Computed values

PET-OMat-S (machine-learned potential) predicts that intermetallic Mn3Co3Pt2 (P-4m2) (-0.5% uniaxial strain along [001]) has a strain energy of 0.191 meV/atom and an axial stress under uniaxial loading (tensile positive) of -0.945 GPa. MACE-MPA-0 (machine-learned potential) predicts that TaVMoO8 (tantalum vanadium molybdenum oxide) (Cm) (-0.75% biaxial strain in the (010) plane) has a V/N of 13.8 Å3/atom.